DFT results

GFN1-xTB (tight binding) gives cadmium gallate (space group #111) a bulk modulus K of 41 GPa.
r2SCAN gives Sc2GaN3 (space group #71) (remark: without LO-TO splitting) a highest-frequency Γ mode without LO–TO splitting of 608 cm-1.